- C dangling bond (backed by three Si, a C adatom over a second-layer C) with added SH near the interface of SiO2 on the polar faces of 4H-SiC, 0.4 Å into the amorphous SiO2 from interface 1, the Si face, (0001), of 4H-SiC against SiO2: HISS (remark: one site in one model; the site was built around H, so may be tight; a lower structure may be missing; the passivant also bonds to other atoms; the defect moves or rebonds away from this site; not checked against measurements) passivation reaction energy (negative if exothermic) exchanging atoms with orthorhombic S8 and H2 molecules (Fermi level at mid-gap of 4H-SiC) -0.69 eV, energy of passivation by H₂S with release of 1/2 H₂ (exothermic if negative), Fermi level at mid-gap of 4H-SiC -0.19 eV